Simulation summary

Sr2Ga2O5 (Pbca), (100) surface, ending in half a plane of Sr2O2 over Ga, O, O, O, Ga, SrO, SrO, Ga, O, O, O, Ga, Sr2O2 and Ga by DFT-r2SCAN → outward displacement of the outermost O atoms relative to the slab centre -0.29 angstrom, outward displacement of the outermost Sr atoms relative to the slab centre -0.19 angstrom
C (carbon) (#227), substitutional Al paired with substitutional Al by DFT-HSE06 → E_bind (Fermi level at the valence band maximum, energy released on pairing) 3.26 eV, E_bind (Fermi level in the middle of the gap, energy released on pairing) -0.66 eV, E_bind (Fermi level at the conduction band minimum, energy released on pairing) -3.87 eV, E_bind (neutral defects, energy released on pairing) 2.88 eV
V-Pd-In compound VPd6In (#123), (100) surface, top layer 4 Pd, then VPd2In and, on the other side, top layer VPd2In, then 4 Pd by DFT-r2SCAN → averaged surface energy E_surf 1.74 J/m^2, directionally averaged mean tensile surface stress f 1.8 N/m
InAl3N4 (Cm), C on N's site, site 2a at 0.69 0 0.69 by DFT-HSE06 → transition level ε(0/+) measured from the VBM 0.25 eV, donor ionization energy (0/+) 3.26 eV, acceptor ionization energy (-/0) 1.09 eV, transition level ε(-/0) measured down from the CBM 2.42 eV
W3Te2Se4 (#187), Se on the W site, crystallographic site 1a located at 0, 0, 0 by r2SCAN+rVV10 with HSE06 band edges → transition level ε(+/2+) measured from the VBM 0.26 eV, transition level ε(+/2+) measured down from the CBM 0.83 eV, transition level ε(0/+) measured from the VBM 0.46 eV, donor ionization energy (0/+) 0.63 eV, acceptor ionization energy (-/0) 0.87 eV, transition level ε(-/0) measured down from the CBM 0.22 eV
Zr-Al-Sn compound Zr5AlSn3 (#193), (10-10) surface, top layer Sn, then Zr by DFT-r2SCAN → specific surface energy 1.4 J/m^2
Pb2Fe(CN)6 (lead ferrocyanide) (#147) by r2SCAN+rVV10 → monolayer electron affinity 0.84 eV, geometric thickness of one layer (without vdW radii) 6.07 angstrom, strain ε of the layer when freed from the bulk 5.5 %, interlayer distance in the bulk crystal 5.27 angstrom, distance of closest approach between atoms of different layers 2.85 angstrom
TaVO5 (P21/c), Si on V's site, site 4e at 0.15 0.74 0.56 by r2SCAN with HSE06 band edges (remark: further charges may be stable) → E_ZPL (electron capture, initial charge 0) 2.67 eV, Franck–Condon relaxation energy on electron trapping by the 0 charge state 1.41 eV, ⟨ħω⟩ (e⁻ capture, initial q = 0) 65 meV, lower bound on the Huang–Rhys factor S for electron capture in charge state 0 21.7, classical barrier for nonradiative electron capture in the 0 charge state 0.28 eV, emission peak energy for radiative electron capture in charge state 0 1.26 eV